VNbWRu₃ (P4mm), under biaxial strain of -0.8% in the (001) plane; DFT (PBEsol); electronic density of states near the Fermi level (within about 0.2 eV): 0.990 states/eV per atom; energy difference ΔE with respect to the unstrained lattice: 1.920 meV atom⁻¹; mean in-plane stress σ_∥ (positive = tensile): -2.268 GPa
Ta₄CoCu₃Al₄ (Amm2), under 15 GPa; r2SCAN meta-GGA; volume per atom: 13.3 Å^3/atom
HfZr₂Ni₄Ge₂Si₂ (Immm); SOGGA; electronic density of states near the Fermi level (within about 0.4 eV): 0.402 states/eV per atom
In2Cu2Hf2Se5S (Pm), -1.5% uniaxial strain along [100]; MACE-MPA-0 (machine-learned potential); energy difference ΔE with respect to the unstrained lattice: 0.371 meV atom⁻¹; stress along the uniaxial loading direction (positive for tension): -0.233 GPa
TaW₂Re₄ (I4mm); DFT (PBEsol); E_f: 0.07 eV atom⁻¹
YAu₄Mg₂ (I4/mmm); PET-OMAD-S (machine-learned potential) (remark: without LO-TO splitting); maximum zone-center phonon frequency (no LO-TO splitting): 389 cm^-1
BeHg₃Se₂Te₂ (Cmm2); BEEF-vdW; calculated E_gap: 0.00 eV
Sn₂CdHgS₄ (P2/m); BLYP; electronic density of states near the Fermi level (within about 0.2 eV): 0.151 states/eV per atom
KLaHfTiO₆ (F-43m); r²SCAN+D3(BJ)-ATM; calculated E_gap: 2.89 eV
Rb₅AgO₂Te (P4/mmm); MACE-MPA-0 (machine-learned potential) (remark: without LO-TO splitting); maximum zone-center phonon frequency (no LO-TO splitting): 504 cm^-1
NaRuBiSbO₆ (R3), under biaxial strain of -1.2% in the (0001) plane; DFT (PBEsol); magnetic moment per atom: 0.10 Bohr magnetons per atom
MgIrF₆ (R-3); r2SCAN meta-GGA; magnetic moment per atom: 0.12 Bohr magnetons per atom
YLu₂Sc₃Pd₆ (Immm), uniaxial strain ε = -1% along [001]; r2SCAN meta-GGA; volume per atom: 19.1 Å^3/atom
SnPb₂TeO₄Br₂ (Amm2), under biaxial strain of -1.2% in the (100) plane; DFT (PBEsol); hole effective mass (harmonic mean over directions): 0.900 m₀; energy difference ΔE with respect to the unstrained lattice: 1.840 meV atom⁻¹; mean in-plane stress σ_∥ (positive = tensile): -1.290 GPa
Al₆BAs₇ (R3m), under biaxial strain of +2.25% in the (0001) plane; PET-OMat-S (machine-learned potential); energy difference ΔE with respect to the unstrained lattice: 10.37 meV atom⁻¹; mean in-plane stress σ_∥ (positive = tensile): 3.198 GPa
IrAgCu₂Al₄ (P3m1); r2SCAN meta-GGA; a: 4.196 Å; cell length c: 7.843 Å; theoretical density: 7.430 g/cc; mean NN distance: 2.526 Å; minimum distance from Cu to its nearest neighbors: 2.513 Å; distance from copper to the furthest atom in its first coordination sphere: 3.223 Å